DFT results

- GaScO3 in R3c: WC formation energy -2.7 eV per atom
- HfZr₃Au₂ intermetallic in #99: optB86b-vdW (remark: doubtful: it includes the strain energy of another functional's geometry) formation energy -0.4 eV per atom
- Ca₂Ag₃In₂ intermetallic in #12: PET-OMAD-S (machine-learned potential) formation energy -0.3 eV per atom
- zirconium titanium carbide Zr₂Ti₃C₅ in #71: PET-OMAD-S (machine-learned potential) formation energy -0.9 eV per atom